Computed values

[r2SCAN] La₂RhPt₇Ge (space group Amm2, orthorhombic): resistivity times mean free path along worst axis = 35.4 ×10⁻¹⁶ Ω m²
[r2SCAN] Ba₂IrPtAl₄ (space group Amm2, orthorhombic): resistivity times mean free path along worst axis = 35.8 ×10⁻¹⁶ Ω m²
[r2SCAN] Ca₂RhB₁₀ (space group Pbam, orthorhombic): resistivity times mean free path along worst axis = 51.2 ×10⁻¹⁶ Ω m²
[r2SCAN] Au₆Ge₂Bi (space group C2/m, monoclinic): resistivity times mean free path along worst axis = 14.3 ×10⁻¹⁶ Ω m²
[r2SCAN] BaMgSn₃ (space group I4mm, tetragonal): resistivity times mean free path along worst axis = 117 ×10⁻¹⁶ Ω m²
[r2SCAN+U] Bi2NiRhO8 (space group P2/m): resistivity times mean free path along worst axis = 529 ×10⁻¹⁶ Ω m²
[r2SCAN] Ti₈WGa₂ (space group C2/m, monoclinic): resistivity times mean free path along worst axis = 38.8 ×10⁻¹⁶ Ω m²
[r2SCAN] Sc₂Cu₂Ga₃ (space group Cmcm, orthorhombic): resistivity times mean free path along worst axis = 26.1 ×10⁻¹⁶ Ω m²
[r2SCAN] NiPd₄Se₈ (space group R3̄m, rhombohedral): resistivity times mean free path along worst axis = 65.6 ×10⁻¹⁶ Ω m², spin polarisation of current = 25 %
[r2SCAN] BaNi₂P₃ (space group Cmcm, orthorhombic): resistivity times mean free path along worst axis = 100 ×10⁻¹⁶ Ω m²
[r2SCAN] TiIrZn (space group Cmcm): resistivity times mean free path along worst axis = 28.2 ×10⁻¹⁶ Ω m²
[r2SCAN+U] CsFeIrO₆ (space group P312, trigonal): resistivity times mean free path along worst axis = 460 ×10⁻¹⁶ Ω m²
[r2SCAN+rVV10] SrCaAgTe₃ (space group Cmcm, orthorhombic): resistivity times mean free path along worst axis = 53.9 ×10⁻¹⁶ Ω m²
[r2SCAN] Hf₈C₂O (space group C2/m, monoclinic): resistivity times mean free path along worst axis = 41.3 ×10⁻¹⁶ Ω m²
[r2SCAN] WCrRhIr (space group Pmmm, orthorhombic): resistivity times mean free path along worst axis = 13.9 ×10⁻¹⁶ Ω m²
[r2SCAN] Hf₃NiCu₂Al₃ (space group P6̄2m, hexagonal): resistivity times mean free path along worst axis = 49.2 ×10⁻¹⁶ Ω m²
[r2SCAN] Ta6VPd (space group I4/mmm): resistivity times mean free path along worst axis = 19.6 ×10⁻¹⁶ Ω m²
[r2SCAN] SrIr₂GaGe (space group P4/nmm, tetragonal): resistivity times mean free path along worst axis = 24.3 ×10⁻¹⁶ Ω m²
[r2SCAN] La2AgAuGe2 (space group P-6m2): resistivity times mean free path along worst axis = 337 ×10⁻¹⁶ Ω m²
[r2SCAN] Y2ScAg3 (space group P4/mmm): resistivity times mean free path along worst axis = 15.0 ×10⁻¹⁶ Ω m²
[r2SCAN] ZrGa₂Al (space group I4̄m2, tetragonal): resistivity times mean free path along worst axis = 16.9 ×10⁻¹⁶ Ω m²
[r2SCAN] Sc₇Zr₅ (space group Cm, monoclinic): resistivity times mean free path along worst axis = 37.8 ×10⁻¹⁶ Ω m², spin polarisation of current = -6 %
[r2SCAN] Hf₂Mn₂Si₂C (space group C2/m, monoclinic): resistivity times mean free path along worst axis = 30.8 ×10⁻¹⁶ Ω m²
[r2SCAN] CaMgPtGa (space group C2/m, monoclinic): resistivity times mean free path along worst axis = 25.5 ×10⁻¹⁶ Ω m²
[r2SCAN] VPtGe (space group P2₁/m, monoclinic): resistivity times mean free path along worst axis = 38.5 ×10⁻¹⁶ Ω m²
[r2SCAN] Sc4ZnGa3 (space group Pmm2): resistivity times mean free path along worst axis = 35.7 ×10⁻¹⁶ Ω m², spin polarisation of current = 16 %
[r2SCAN] YZrPt₂ (space group P2₁/m, monoclinic): resistivity times mean free path along worst axis = 17.6 ×10⁻¹⁶ Ω m²
[r2SCAN] Ti₅Zn (space group P6̄2m, hexagonal): resistivity times mean free path along worst axis = 58.9 ×10⁻¹⁶ Ω m², spin polarisation of current = -2 %
[r2SCAN] Nb₄ZnC₃ (space group P6₃/mmc, hexagonal): resistivity times mean free path along worst axis = 149 ×10⁻¹⁶ Ω m²
[r2SCAN] Y6Rh5Pd (space group Cmmm): resistivity times mean free path along worst axis = 19.0 ×10⁻¹⁶ Ω m²
[r2SCAN+rVV10] Y₆Pt₂Te₃Se (space group C2/m, monoclinic): resistivity times mean free path along worst axis = 45.6 ×10⁻¹⁶ Ω m²
[r2SCAN] Mg₃AgSn₂ (space group P4/mmm, tetragonal): resistivity times mean free path along worst axis = 9.91 ×10⁻¹⁶ Ω m²